Calculated properties

Formula & Method & Pressure derivative of the band gap [meV/GPa] & Calculated slope of E$_g$ versus the natural logarithm of volume [eV] & Calculated hydrostatic deformation potential of the lowest direct gap (dE/d ln V) [eV] & Inverse volume compressibility [GPa] \\
\hline
ferroelectric RbH$_2$PO$_4$ & r2SCAN meta-GGA & 164 & -4.46 & -4.46 & 27.1 \\